Simulation summary

Formula & Space group & Case & Method & Result \\
\hline
LaTiAsO & P4/nmm, tetragonal & - & r2SCAN meta-GGA & D(E$_F$) 0.54 per eV per atom \\
Ta$_3$V$_4$Sn & P4/mmm, tetragonal & - & r2SCAN meta-GGA & DOS at the Fermi level (SOC included) 0.63 per eV per atom \\
Al$_2$Sn$_2$Se$_5$ & C2/m, monoclinic & Mössbauer hyperfine parameters of 119Sn & r2SCAN+rVV10 & δ(Sn) relative to CaSnO$_3$ or SnO$_2$ 3.65 mm/s; Mössbauer quadrupole splitting of tin 0.21 mm/s; V$_{zz}$ at the Sn nucleus -2.43 ×10²¹ V/m²; tin electric field gradient (EFG) asymmetry parameter 0.42 \\
C40 vanadium disilicide & - & - & r2SCAN meta-GGA & local magnetic moment on V 0.18 μ_B \\
Sc2Cu3Ag & P4mm & - & r2SCAN meta-GGA & minimum scandium–copper bond distance d$_{min}$ 2.67 Å; minimum copper–silver bond distance d$_{min}$ 2.75 Å \\
La$_4$PNSe$_2$ & P2/m, monoclinic & - & r2SCAN+rVV10 & ⟨V$_{Bader}$⟩(La) 22.4 Å³; ⟨V$_{Bader}$⟩(P) 29.8 Å³; ⟨V$_{Bader}$⟩(N) 19.4 Å³; ⟨V$_{Bader}$⟩(Se) 32.4 Å³ \\
Ir$_2$Zn$_5$Ga & Immm, orthorhombic & - & r2SCAN meta-GGA & 4p orbital population per Ga atom (occupied states) 2.5; centroid of the occupied Ga 4p PDOS (E$_F$ = 0) -4.35 eV \\
Sr$_2$AgHg & Amm2, orthorhombic & - & r2SCAN meta-GGA & DOS at the Fermi level (SOC included) 0.54 per eV per atom \\
MgCo$_5$MnO$_{12}$ & P1, triclinic & - & r2SCAN+U+rVV10 & stiffness coefficient c$_{44}$ 19.8 GPa; stiffness coefficient c$_{55}$ 20.9 GPa; stiffness coefficient c$_{66}$ 129 GPa; stiffness coefficient c$_{14}$ -0.1 GPa; stiffness coefficient c$_{15}$ -3.0 GPa; stiffness coefficient c$_{16}$ -0.5 GPa \\
Sc$_3$CrC$_3$ & Cmcm, orthorhombic & - & r2SCAN meta-GGA & magnetic moment per atom 0.08 μB/atom \\
SrCaV$_2$O$_6$ & Pmc2$_1$, orthorhombic & - & r2SCAN+U & volume 11.2 Å^3/atom \\
Ti$_5$CoNi$_4$ & P4/mmm, tetragonal & - & r2SCAN meta-GGA & maximum ρλ over the transport axes 22.0 ×10⁻¹⁶ Ω m²; charge-current spin polarization P$_j$ -18 % \\
ScMoGa & Imma, orthorhombic & - & r2SCAN meta-GGA & ⟨ε$_2$^inter⟩ (800–2500 nm) 35 \\
Pb$_6$Se$_5$ & C2/m, monoclinic & - & HSE06 hybrid DFT & calculated band gap with SOC 0.00 eV \\
Na$_2$Cd$_2$O$_3$ & P2$_1$/c, monoclinic & - & r2SCAN meta-GGA & formation enthalpy -1.30 eV atom⁻¹ \\
La$_2$YAu & Imm2, orthorhombic & - & r2SCAN meta-GGA & maximum ρλ over the transport axes 22.4 ×10⁻¹⁶ Ω m² \\
Ru$_4$AgGa$_5$ & P4/mmm, tetragonal & - & r2SCAN meta-GGA & spectral reflectance R(λ) at 450 nm 38 %; spectral reflectance R(λ) at 550 nm 44 %; spectral reflectance R(λ) at 633 nm 46 %; spectral reflectance R(λ) at 650 nm 45 % \\
GdK3Br6 & C2 & - & r2SCAN+rVV10 & DOS-weighted average of E − E$_{VBM}$ over occupied Br 4p states -0.78 eV \\
BiAlPt2Zr2 & I-42d & - & HSE06 hybrid DFT & calculated energy band gap 1.29 eV \\
Ba$_2$CrF$_6$ & Cmce, orthorhombic & - & r2SCAN with spin–orbit coupling & m$_L$(Cr) with spins along the c direction -0.028 μ_B; m$_{orb}$(Cr) for M ∥ b -0.015 μ_B \\
Nb2MoSe6 & C2/m & - & r2SCAN+rVV10 & mean atoms-in-molecules (AIM) charge on Nb 1.62 e; mean atoms-in-molecules (AIM) charge on Mo 0.90 e; mean atoms-in-molecules (AIM) charge on Se -0.69 e \\
Ti$_4$Cu$_2$Ga$_5$ & P2/m, monoclinic & - & r2SCAN meta-GGA & log-log slope of magnetic moment versus volume 3.41; bulk modulus (K) 123 GPa \\
YIrAl & Pnma, orthorhombic & - & r2SCAN meta-GGA & maximum ρλ over the transport axes 48.4 ×10⁻¹⁶ Ω m² \\
LaOSe & I4/mmm, tetragonal & - & r2SCAN meta-GGA & electron effective mass in the ab plane 0.90 m_0; effective mass of electrons along the crystallographic c axis 0.41 m_0 \\